DFT results

FFeNaO4S (C2/c) by r2SCAN+U => maximum spin moment within an atomic sphere 3.40 μ_B, energy of the most stable non-altermagnetic spin configuration with respect to the most stable altermagnetic one -0.6 meV per magnetic atom
Mn2Pd9W (P4/mmm) by DFT-r2SCAN => maximum spin moment within an atomic sphere 4.22 μ_B